Simulation summary

Fr2TbAgBr6 [Fm-3m, no. 225] by r²SCAN+rVV10 -> formation energy -1.81 eV per atom
Zr4MoC5 [R-3m, no. 166] by r²SCAN -> formation energy -0.78 eV per atom